Compound	System	Functional	Remark	⁶⁹Ga isotropic hyperfine coupling [MHz]	⁶⁹Ga anisotropic hyperfine parameter b (A∥ = a + 2b) [MHz]
GaN (gallium nitride)	pair made of a fluorine dopant on a nitrogen site and a cadmium dopant on a gallium site, charge 0, spin 1/2, about C1 symmetry, nucleus: Ga with 4 N at 1.93 to 1.96 Å, 3.12 Å from the atom with the most spin	DFT-HSE06	this charge is never the stable one; the isotropic part lacks core polarization	80.7	3.51
GaAs (gallium arsenide)	pair made of a zinc dopant on a gallium site and gallium on the arsenic site, charge 0, spin 1/2, about Cs symmetry, nucleus: Ga with 3 Ga at 2.40 to 2.50 Å, part of the defect and with the most spin	r²SCAN on HSE06 geometries	probably depends on the cell's size; the isotropic part lacks core polarization; in a test radical the isotropic part was over 25% off the all-electron value	-149	75.9